Calculated properties

Lu₂VAsO₈ in I-4m2 / GGA-PBEsol / elastic stiffness constant C44 56.90 GPa / largest normal-mode wavenumber at the simulation cell's Brillouin-zone center 899.8 cm^-1 / ν (Hill average) 0.322 / polycrystalline longitudinal elastic wave velocity vl 5.844 km/s / isotropic aggregate VS 2.994 km/s / Debye temperature from elastic constants 428.1 K
CaAgCuSi₂ in I-4m2, P = 3 GPa / PET-MAD-S 1.6 (machine-learned potential) / cell volume per atom 17.0 Å3/atom
KNa2BiBr6 in R3 / HSE06+BSE / EB of the lowest-lying direct exciton 1.375 eV / first bright exciton energy EX 3.217 eV / refractive index n at 589 nm with electron-hole interaction 2.114
InGaAsP in P-4m2 / GFN1-xTB (tight binding) (remark: without LO-TO splitting) / highest Γ-point phonon frequency 348 cm^-1
CdRh₂In in Fm-3m / SG4 / lowest optical phonon frequency at Γ (imaginary shown as negative) 156.7 cm^-1
In₂Ga₃P₃Te₃ in Pmm2 / HISS (remark: doubtful) / calculated energy gap 0.54 eV
Ge7C in Cm / GFN1-xTB (tight binding) / average DOS within approximately ±0.2 eV of the Fermi level 0.071 states/eV per atom
La2In3Sn in Cm / PET-OMAD-S (machine-learned potential) (remark: without LO-TO splitting) / highest Γ-point phonon frequency 145 cm^-1